| compound | symmetry | case | theory | surface formation energy [J m⁻²] |
|---|---|---|---|---|
| Mo3C2 | Pmn21 | (120) surface | r²SCAN | 2.69 |
| (111) delta-niobium dihydride surface | - | - | r²SCAN | 1.19 |